* Nb4S5Se3 (Cm): rVV10 heat of formation -1.0 eV/atom
* CaHgNi$_4$ (F$\bar{4}$3m): HSEsol (remark: doubtful: the run may have ended in a false, metastable or unconverged electronic or spin state) spin polarisation in the vicinity of the Fermi level -65.00 %, largest local spin magnetic moment μ$_{spin}$ 0.564 μB
* MnFeZn$_2$ (Fm$\bar{3}$m): GGA-PBEsol (remark: doubtful: the cell is unstable against strain in DFT) C11 139.4 GPa, C12 159.4 GPa, C44 123.6 GPa
* Cd3HgZn2Se6 (P3m1), on the lattice of Cd3HgZn2S6: r²SCAN mean nearest-neighbour distance 2.446 Å, average distance from the Se site to its 4 nearest neighbors 2.484 Å
* pyrite-type GeN2 (Pa-3): PET-MAD-S 1.6 (machine-learned potential) average lattice thermal conductivity at 300 K 56.99 W m-1 K-1, average κ$_L$ at 300 K (isotopically pure) 63.84 W m-1 K-1
* CsBaSbBr6 (P312): PET-OMAD-S (machine-learned potential) Hill shear modulus 2.49 GPa, Hill-averaged Young's modulus 6.79 GPa, C11 17.62 GPa, C12 12.29 GPa, C13 7.53 GPa, C33 5.93 GPa
* 211 MAX phase V$_2$AlC, uniaxial strain ∥ [1$\bar{1}$00]: +4.5%: HISS atomic volume 12 A^3/atom
* La$_3$LuO$_6$ (P3m1), under 5 GPa pressure: GGA-PBEsol atomic volume 15 A^3/atom
* ordered Mg$_2$Ta$_{0.5}$Nb$_{0.5}$N$_3$ (Cm): OFR2 orientationally averaged effective hole mass (harmonic average) 1.816 m_e
* TiNbZn$_2$ (P4/mmm): PET-OMAD-S (machine-learned potential) bulk modulus B$_0$ 134 GPa
* RhNi$_2$Mg$_3$ (P4/mmm): r²SCAN atomic volume 14 A^3/atom
* Nb$_2$TiSiC$_4$ (P3m1): HSE atomic volume 13 A^3/atom